First-principles data

Crystal; Case; Functional; Remark; Length of the breaking Ni-Cl bond in the transition state [Å]; r(Cl···Al) of the newly forming bond in the transition structure [Å]; Absolute value of the transition-state imaginary frequency, frozen slab [cm⁻¹]; net adsorbate charge at the transition state from Bader analysis [e]; ΔZPE‡ (forward) [eV]
Langmuir–Hinshelwood step Ni(tmeda)Cl2* + Al(C2H5)3* → Ni(tmeda)Cl* + Al(C2H5)3Cl* on Al-terminated NiAl(100); tmeda: tetramethylethylenediamine; rev-vdW-DF2; the barrier may be far too high, as the path may not begin at the reactant's lowest pose; 2.72; 3.11; 59; -2.63; -0.01